Formula & Symmetry & Case & Method & Remark & Result \\
\hline
Ge$_3$Si & Pmc2$_1$, no. 26 & arsenic atom occupying a germanium lattice site (site 3 of 3), 1 in every 24 substituted & PBEsol & - & substitution energy E$_{sub}$ 0.43 eV \\
indium selenide (In$_3$Se$_4$) & - & neutral selenium vacancy (6-fold site) in a sheet, periodic cell with 28 atoms & PBEsol & - & density of states within about 0.4 eV of the Fermi energy 0.172 states/eV per atom \\
D019 WIr3 & P63/mmc & (0001) surface, 4.4 Å film & optB88-vdW & - & WF 5.45 eV \\
Sc$_2$La$_2$Ge$_2$N & I4/mmm, no. 139 & neutral antisite lanthanum on the scandium sublattice, periodic cell with 35 atoms & r²SCAN & - & mean outward relaxation of the nearest neighbours around the defect 0.195 angstrom; maximum host-atom displacement Δr$_{max}$ 0.196 angstrom \\
intermetallic Ta$_3$V$_3$RhNi & R3, no. 146 & - & LAK & doubtful: it includes the strain energy of another functional's geometry & V$_6$RhNi–Ta$_6$RhNi mixing energy (Pm-3 endmembers as reference) 26.12 meV/atom \\
intermetallic YNiCu & Pmma, no. 51 & neutral nickel vacancy, 24-atom cell, μ$_i$ = μ$_i$(pure element) & HSE06 & doubtful: it includes the strain energy of another functional's geometry & ΔE$_f$ 0.59 eV \\
yttrium manganese arsenide (Y$_6$MnAs$_2$) & P-62m, no. 189 & - & MACE-MPA-0 (machine-learned potential) & - & volume per atom 24.8 Å^3/atom \\
CrMoCN & P3m1 & - & PBEsol & - & density of states within about 0.2 eV of the Fermi energy 0.485 states/eV per atom; average Fermi velocity 4.193 10⁵ m/s \\
alpha-SrSiO3 & C2/c & Ga substituting for Si (site 2 of 2), 1 in 6 & HSE06 & doubtful: the cell isn't fully relaxed & theoretical largest gap near E$_F$ 4.247 eV; theoretical energy of the lowest unoccupied state relative to the highest occupied state 1.707 eV; total spin magnetic moment of the cell 1 μB; largest atomic spin magnetic moment 0.796 μB \\
WSi$_2$C$_3$ & Imm2, no. 44 & (0 1 0) surface plane, d$_{slab}$ = 4.8 Å & r2SCAN+SOC & - & WF 5.43 eV \\
PtK$_2$IBr$_3$ & Amm2, no. 38 & - & MACE-MPA-0+D3(BJ) (machine-learned potential) & - & modulus of rigidity (Hill average) 7.25 GPa; Hill-averaged Young's modulus 18.43 GPa; highest Γ-point phonon frequency of the simulation cell 226.9 cm^-1; K$_2$PtBr$_4$–K$_2$PtI$_4$ mixing energy (P4/mmm endmembers as reference) -3.384 meV/atom; polycrystalline Poisson's ratio ν (Hill average) 0.272; polycrystalline longitudinal elastic wave velocity v$_l$ 2.326 km s⁻¹ \\
cobalt platinum fluoride (CoPtF$_6$) & R-3, no. 148 & (10-10) surface plane, d$_{slab}$ = 7.2 Å & HISS & - & largest atomic spin magnetic moment 3.221 μB \\